AlLiRb₂F₆ (112̄0) [P3̄m1, No. 164], 8.8 Å film | HLE16 | CBM depth below vacuum 2.00 eV